Calculated properties

r2SCAN predicts that TaCu3 [P4/mmm] has a basal-plane resistivity scaling figure of merit (ρ_0λ) of 6.570 10⁻¹⁶ Ω m² and a c-axis resistivity–mean free path product of 11.94 10⁻¹⁶ Ω m².
r2SCAN gives TaAgZn2 [P4mm] a basal-plane resistivity scaling figure of merit (ρ_0λ) of 11.35 10⁻¹⁶ Ω m² and a c-axis resistivity–mean free path product of 21.12 10⁻¹⁶ Ω m².
r2SCAN predicts that RhLi2Ga [P4/mmm] has a basal-plane resistivity scaling figure of merit (ρ_0λ) of 10.35 10⁻¹⁶ Ω m² and a c-axis resistivity–mean free path product of 13.61 10⁻¹⁶ Ω m².
r2SCAN+rVV10 predicts that VNiGa [I4mm] (on the lattice of VRuGa) has a basal-plane resistivity scaling figure of merit (ρ_0λ) of 8.749 10⁻¹⁶ Ω m² and a c-axis resistivity–mean free path product of 10.25 10⁻¹⁶ Ω m².
PBEsol gives SrPt2ZnAl [I-4m2] a basal-plane resistivity scaling figure of merit (ρ_0λ) of 11.90 10⁻¹⁶ Ω m², a c-axis resistivity–mean free path product of 14.33 10⁻¹⁶ Ω m², a ν_H of 0.384, a longitudinal acoustic velocity (polycrystalline average) of 3.736 km/s, an aggregate shear-wave velocity V_S of 1.621 km/s and a Debye characteristic temperature from elastic data of 203.1 K.
r2SCAN predicts that RuPt2Ag [P4/mmm] has a basal-plane resistivity scaling figure of merit (ρ_0λ) of 5.606 10⁻¹⁶ Ω m² and a c-axis resistivity–mean free path product of 11.55 10⁻¹⁶ Ω m².
PBEsol gives ScNiSn [P6_3mc] a basal-plane resistivity scaling figure of merit (ρ_0λ) of 16.48 10⁻¹⁶ Ω m², a c-axis resistivity–mean free path product of 7.181 10⁻¹⁶ Ω m², a ν_H of 0.303, a longitudinal acoustic velocity (polycrystalline average) of 4.914 km/s, an aggregate shear-wave velocity V_S of 2.612 km/s and a Debye characteristic temperature from elastic data of 333.7 K.
PBEsol gives ScTiB4 [P6/mmm] (1 + 1 superlattice) a basal-plane resistivity scaling figure of merit (ρ_0λ) of 10.57 10⁻¹⁶ Ω m², a c-axis resistivity–mean free path product of 12.36 10⁻¹⁶ Ω m², a ν_H of 0.113, a longitudinal acoustic velocity (polycrystalline average) of 11.50 km/s, an aggregate shear-wave velocity V_S of 7.595 km/s and a Debye characteristic temperature from elastic data of 1187 K. Experimentally, Sc0.5Ti0.5B2 (alloy, P6/mmm) has a Debye temperature of 1060 K (calorimetric).
r2SCAN gives BaPtZn [P-6m2] a basal-plane resistivity scaling figure of merit (ρ_0λ) of 21.50 10⁻¹⁶ Ω m² and a c-axis resistivity–mean free path product of 34.75 10⁻¹⁶ Ω m².
r2SCAN predicts that Zn2ZrTi [P4mm] (on the lattice of Mg2ZrTi) has a basal-plane resistivity scaling figure of merit (ρ_0λ) of 11.84 10⁻¹⁶ Ω m² and a c-axis resistivity–mean free path product of 21.26 10⁻¹⁶ Ω m².
PBEsol predicts that CuO [P4_2/mmc] (+2.4% uniaxial strain along [001]) has a basal-plane resistivity scaling figure of merit (ρ_0λ) of 15.90 10⁻¹⁶ Ω m², a c-axis resistivity–mean free path product of 7.822 10⁻¹⁶ Ω m², an energy relative to the unstrained structure of 4.411 meV per atom and a longitudinal stress in uniaxial tension (+) or compression (−) of 5.599 GPa.
PBEsol gives HfPdZn4 [P6/mmm] a basal-plane resistivity scaling figure of merit (ρ_0λ) of 18.30 10⁻¹⁶ Ω m², a c-axis resistivity–mean free path product of 13.09 10⁻¹⁶ Ω m², a ν_H of 0.306, a longitudinal acoustic velocity (polycrystalline average) of 4.583 km/s, an aggregate shear-wave velocity V_S of 2.425 km/s and a Debye characteristic temperature from elastic data of 327.8 K.
PBEsol predicts that IrRu [I4_1/amd] has a basal-plane resistivity scaling figure of merit (ρ_0λ) of 4.004 10⁻¹⁶ Ω m² and a c-axis resistivity–mean free path product of 4.250 10⁻¹⁶ Ω m².
PBEsol gives Mg3Ir2Ag [P4/mmm] a basal-plane resistivity scaling figure of merit (ρ_0λ) of 12.41 10⁻¹⁶ Ω m², a c-axis resistivity–mean free path product of 13.92 10⁻¹⁶ Ω m², a ν_H of 0.290, a longitudinal acoustic velocity (polycrystalline average) of 4.393 km/s, an aggregate shear-wave velocity V_S of 2.387 km/s and a Debye characteristic temperature from elastic data of 317.8 K.
r2SCAN predicts that V2CuC [R3m] (on the lattice of V2RhC) has a basal-plane resistivity scaling figure of merit (ρ_0λ) of 8.281 10⁻¹⁶ Ω m² and a c-axis resistivity–mean free path product of 9.348 10⁻¹⁶ Ω m².
PBEsol predicts that BaRuAs [P4/nmm] has a basal-plane resistivity scaling figure of merit (ρ_0λ) of 25.81 10⁻¹⁶ Ω m², a c-axis resistivity–mean free path product of 28.33 10⁻¹⁶ Ω m² and a ν_H of 0.231.